formula, symmetry, system, method, remark, result
HfO2, Pca2_1, "La-on-Hf substitution neighboring an interstitial H atom, charge +1, spin 1/2, about C1 symmetry, nucleus: Hf with 7 O at 2.02 to 2.29 Å, 2.09 Å from the atom with the most spin", DD-PBE0 on HSE06 geometries, "a lower, rearranged state exists; the electron may be partly the host's own", net spin on the atom (in its Voronoi cell) -0.011 electrons
3C-SiC, F-43m, "Si interstitial, 3C polytype, charge +2, spin 1, about C3v symmetry, nucleus: Si with 4 C at 1.83 Å and 6 Si at 2.38 to 2.40 Å, part of the defect and with the most spin", HSE06, the ground state is unsure; the cell is far too small for this state, net spin on the atom (in its Voronoi cell) 0.059 electrons; net s spin on the atom (in its PAW sphere) 0.001 electrons; net p spin on the atom (in its PAW sphere) 0.012 electrons; net d spin on the atom (in its PAW sphere) 0.013 electrons
HfZrO4, Pc, "Y on Zr's site next to interstitial H, polar orthorhombic phase, Hf and Zr in alternate (001) planes, charge -1, spin 1/2, about C1 symmetry, nucleus: Hf with 7 O at 2.04 to 2.28 Å and 1 H at 2.40 Å, 3.38 Å from the atom with the most spin", HSE06, this charge is never the stable one, net spin on the atom (in its Voronoi cell) 0.028 electrons; net d spin on the atom (in its PAW sphere) 0.028 electrons